Simulation summary

Mg$_{2}$Pt$_{2}$Zn$_{3}$ (C2/m) was studied in r2SCAN, where its elastic tensor component C$_{11}$ equals 111 GPa, its elastic tensor component C$_{12}$ equals 82.1 GPa, its elastic tensor component C$_{13}$ equals 66.8 GPa, its elastic tensor component C$_{22}$ equals 158 GPa, its elastic tensor component C$_{23}$ equals 101 GPa and its elastic tensor component C$_{33}$ equals 122 GPa.